Br-loss channel forming IrBr⁻ in DEA to gaseous IrBr2 by CCSD(T)//ωB97X-D3(BJ) (remark: not checked against measurements; a ground state's spin is unsure) -> thermodynamic energy threshold E_thr at 0 K 1.36 eV
a-SiO2 with OH coverage of 4.1 nm⁻², C atom (in a molecule with no bond to the surface; bonded to H and 2 C; one of 5 alike) of intact adsorbed benzaldehyde, surface coverage 0.69 nm⁻² by r2SCAN ΔSCF on r2SCAN+rVV10 geometries (remark: its lab check passed, but had no case like this; one small patch, and a learned potential made the glass; the surface is metastable, as it has a lower form; at best metastable, as a reacted form is lower) -> C 1s XPS binding energy referred to the vacuum level of the surface before adsorption and calibrated to a single measured peak 290.24 eV
CH3NCH2 adsorbed on N/Ti-terminated TiN(100) by rev-vdW-DF2 (remark: this method missed its lab check on binding energies) -> harmonic ΔG_ads at 200 °C, 10 Pa 0.21 eV, harmonic ΔG_ads at 300 °C, 10 Pa 0.46 eV, harmonic ΔG_ads at 400 °C, 10 Pa 0.71 eV
polar orthorhombic (Pca21) HfO2 with Ti on 6.25% of the cation sites, clamped to the polar phase's (001) plane at +3% biaxial strain, in its own lowest orientation, one quasi-random Hf30Ti2O64 cell by DFT-LDA (remark: not checked against measurements) -> ΔE relative to the m-phase film 98.2 meV per formula unit
methylated silica glass (SiCOH) with three Si atoms for every two methyl groups (simulation cell Si27C18O45H54), reaction Si-CH3 + H2S → Si-SH + CH4 of one molecule with one Si-CH3 bond, for one representative 1.83 Å Si–C bond, attacked Si coordinated by 3 O and 1 C, leaving C by 3 H and 1 Si, at 109°, 110° and 113° to the breaking bond by r2SCAN on r2SCAN+rVV10 geometries (remark: not checked against measurements; the glass is a bond-switching model) -> initial-state energy (molecule next to the bond) referenced to the free gas and the bare glass -0.14 eV
two-atom system of uncharged Ar and Te in free space, ΔE = E_pair − ΣE_atom, lowest electronic state identified by scalar-relativistic CCSD(T) (remark: not checked against measurements) -> interaction energy ΔE_int at 1.5 Å 25.39 eV, interaction energy ΔE_int at 1.6 Å 17.20 eV, interaction energy ΔE_int at 1.8 Å 8.027 eV, interaction energy ΔE_int at 2 Å 3.947 eV, interaction energy ΔE_int at 2.2 Å 2.171 eV, interaction energy ΔE_int at 2.4 Å 1.432 eV
monoclinic zirconium oxide in P2_1/c, No. 14, point defect Os_{Zr}, total magnetic moment 3 μB for q = +1 and 2 μB for q = 0 by DFT (r2SCAN) (remark: this method missed its lab check) -> (+1/0) charge transition level above the VBM 2.20 eV, (+1/0) charge transition level below the CBM 1.95 eV
otherwise hydrogen-covered (0001) face of 4H-SiC with bilayer steps, reaction SiH4(g) → SiH3* + H* (dissociative adsorption; SiH3 goes to the C atom and H to the Si atom) at an atom of a step's edge and a top atom bonded to it (bare C and bare Si), slab model with a 2.62 nm² lateral cell by r2SCAN+rVV10 -> ΔZPE‡ (transition state minus adsorbed state) 0.01 eV, ZPE(TS) − ZPE(separated reactants) 0.07 eV, ZPE correction to the adsorption energy of the unreacted adsorbed state 0.06 eV, ΔE_ZPE of the product state, referenced to the separated reactants 0.13 eV
low-density a-InGaZnO4 (ρ = 4.75 g/cm³), O atom (of a hydroxyl; neighbours In at 2.20 Å (which has 4 O), In at 2.25 Å (5 O), In at 2.34 Å (6 O); H at 0.972 Å; 0.97 Å from the defect) at interstitial H (charge +1; as a hydroxyl; nearest metals In at 2.5 Å, In at 2.6 Å, In at 2.7 Å, Zn at 2.9 Å and Ga at 3.2 Å) by DFT (r2SCAN) (remark: not checked against measurements; a learned potential made the glass; without the cell's charged background, about 0.2 eV higher per unit of positive charge; with the core hole its sign may differ) -> initial-state O 1s core-level shift (CLS) from the mean O binding energy in the defect-free film 1.51 eV, initial-state contribution to the O 1s binding energy shift, referenced to the same atom with no defect present 1.81 eV
In,Nb-codoped polar orthorhombic ZrO2 (Pca2₁) with 12.5% In and 12.5% Nb on the cation sites, zero external stress, one special quasi-random Zr24In4Nb4O64 cell, domain-wall-free switching with interchange of the spacer and polar layers by r2SCAN+rVV10 -> V‡ per cation site 34.01 Å³, computed band gap (at the transition state) 3.64 eV
surface step MoCl5* + Si* → MoCl4* + SiCl* on the (111) face of molybdenum by optB88-vdW//rev-vdW-DF2 (remark: this method puts whole depositions too far uphill) -> energy change of the surface reaction, each species adsorbed on its own 0.54 eV
a-InGaZnO (In:Ga:Zn = 2:1:3), In atom (neighbours O at 2.07, 2.10, 2.20, 2.26 and 2.31 Å; nearest metal Zn at 3.18 Å; 5.22 Å from the defect) at an O vacancy (charge +1; the missing O was bonded to 1 Ga and 3 Zn; nearest metals Ga at 1.8 Å, Zn at 1.9 Å, Zn at 2.4 Å, Zn at 2.4 Å and Zn at 3.3 Å) by HSE06 on r2SCAN geometries (remark: not checked against measurements; a learned potential made the glass; it may ionize in a larger cell; this method's Ga and In couplings were 30 to 70% too small in two measured radicals; the isotropic part lacks core polarization; this form is never the stable one in HSE06) -> ¹¹⁵In isotropic hyperfine coupling constant 59.3 MHz, principal ¹¹⁵In hyperfine coupling constant of least magnitude 58.0 MHz, intermediate-magnitude principal value of the ¹¹⁵In hyperfine tensor 58.1 MHz, principal value of A(¹¹⁵In) with the largest magnitude 61.7 MHz
bare (010) surface of NiSi (space group Pnma, b < a and b < c), C atom (in C2H5; bonded to 3 H and C; one of 2 alike) of reacted GaEt3 (split into C2H5Ga (on Ni) and 2 × C2H5 (on Si)), surface coverage 0.89 nm⁻² by r2SCAN on r2SCAN+rVV10 geometries (remark: the thin slab distorts; the surface is metastable, as it has a lower form; other products may be lower) -> atoms-in-molecules (AIM) charge on C in the ground state -0.04 e, Bader atomic charge q(C) in the core-hole final state, hole charge counted -1.12 e, number of electrons gained by the adsorbate on core-hole formation from Bader analysis, which overestimates the charge transfer 0.45, range of initial-state C 1s core-level shifts among like atoms (max − min) 0.19 eV
adlayer of atomic Cl on Si-terminated PtSi(011) (axes b < a < c), slab area 1.58 × 10⁻¹⁴ cm² per cell by RPBE//rev-vdW-DF2 (remark: not checked against measurements) -> average formation energy per adsorbate with respect to Cl2 gas, 0.6 adsorbates/nm² -2.19 eV, average formation energy per adsorbate with respect to Cl2 gas, 2.5 adsorbates/nm² -2.20 eV, average formation energy per adsorbate with respect to Cl2 gas, 3.8 adsorbates/nm² -2.20 eV, average formation energy per adsorbate with respect to Cl2 gas, 5.1 adsorbates/nm² -2.20 eV, average formation energy per adsorbate with respect to Cl2 gas, 5.7 adsorbates/nm² -2.00 eV, average formation energy per adsorbate with respect to Cl2 gas, 6.3 adsorbates/nm² -1.85 eV
dissociative ionization of gaseous CF3CH2OH into CF2CH2OH + F⁺ + 2 e⁻ by electron impact, parent molecule: 2,2,2-trifluoroethanol by r2SCAN-D4//ωB97X-D3(BJ) -> thermodynamic energy threshold E_thr at 0 K 22.79 eV
cubic boron arsenide, point defect Ru_{B}, charge state +1 by hybrid DFT (HSE06) (remark: from a small supercell, whose images affect the defect strongly) -> Ru–As distance to the 4 nearest As neighbors 2.28 Å, Ru–As bond-stretching force constant (4 nearest As neighbours) 16.0 eV/Å²
Si0.5Ge0.5(100)-(2×1), with one Cl on each dimer atom, recoil ejection of Cl from the surface, kick 50° from the outward normal at a random open azimuth to the Cl atom, which has 1 Cl-Ge bond to the surface and is outermost, 1.22 nm² cell at 0 K by DFT (r2SCAN) (remark: Bader's method divides the host's own bonds unreliably) -> average Bader charge on the bonded Ge neighbours prior to recoil 0.40 e
the reactant complex of the gas-phase oxidative addition RhCl(PF3)2 + N2H4 → Rh(NH2)2Cl(PF3)2, singlet by PW6B95-D3(BJ)//ωB97X-D3(BJ) (remark: not checked against measurements) -> relative enthalpy at 298 K (vs. separated reactants) -150.3 kJ/mol
a free-standing (101) film of 8 cation layers cut from polar orthorhombic (Pca21) HfO2, polar axis c, with 1 × (O replaced by 2 F) on each face per 36 Å² cell by LDA on r2SCAN+rVV10 geometries (remark: not checked against measurements; it may have no barrier to the lower form; only metastable) -> vacuum-level shift on going from the negatively to the positively polarised face -2.12 eV
gaseous Si(iBu)Cl2, name: dichloro(isobutyl)silicon by binary-encounter-Bethe (BEB) theory on Hartree-Fock orbitals with an ωB97M-V threshold (remark: not checked against measurements) -> total electron-impact ionization cross section at 10 eV 0.288 Å², total electron-impact ionization cross section at 12 eV 0.561 Å², total electron-impact ionization cross section at 15 eV 2.14 Å², total electron-impact ionization cross section at 20 eV 6.59 Å², total electron-impact ionization cross section at 30 eV 13.0 Å², total electron-impact ionization cross section at 50 eV 18.3 Å²
a-InGaZnO (In:Ga:Zn = 1:4:1), Ga atom (neighbours O at 1.80, 1.84 and 1.87 Å; nearest metal Ga at 2.94 Å; 1.86 Å from the defect) with the most spin in its sphere at an O vacancy (charge +1; the missing O was bonded to 1 In and 2 Ga; nearest metals Ga at 1.8 Å, Ga at 1.9 Å, In at 2.2 Å, Ga at 3.0 Å and Ga at 3.2 Å) by LAK on r2SCAN geometries (remark: not checked against measurements; a learned potential made the glass; the isotropic part lacks core polarization; this form is never the stable one in HSE06) -> ⁶⁹Ga Fermi-contact hyperfine constant 1137 MHz, ⁶⁹Ga hyperfine tensor eigenvalue closest to zero 1071 MHz, intermediate-magnitude principal value of the ⁶⁹Ga hyperfine tensor 1073 MHz, largest-magnitude principal value of the ⁶⁹Ga hyperfine tensor 1267 MHz
gas-phase dissociative electron attachment e⁻ + Ir(C5Me5) → Ir⁻ + C5Me5 by r2SCAN-D4//ωB97X-D3(BJ) (remark: not checked against measurements; a ground state's spin is unsure) -> thermodynamic energy threshold E_thr at 0 K 1.62 eV
atomic H coadsorbed with 9.1 preadsorbed NH per nm² on Ir(211), slab area 1.09 × 10⁻¹⁴ cm² per cell by rev-vdW-DF2 (remark: the layer rearranges into a higher form than its reference, and a lower one may exist) -> net adsorbate charge (Bader partitioning of the electron density) -0.15 e, adsorption-induced work function change -0.03 eV, highest harmonic vibrational frequency of the adsorbate 1452 cm-1
clean GaAs(001) beta2(2x4), reaction GaCl3(g) → GaCl2* + Cl* (dissociative adsorption; GaCl2 goes to the Ga atom and Cl to the As atom) at a threefold atom at the trench's edge and the dimer atom that it bears (bare Ga and bare As), slab model with a 2.55 nm² lateral cell by HSE06-D3(BJ)//r2SCAN+rVV10 (remark: not checked against measurements) -> adsorption energy prior to reaction, negative for binding -1.86 eV, product energy referenced to the separated reactants, at the energetically preferred site found -1.48 eV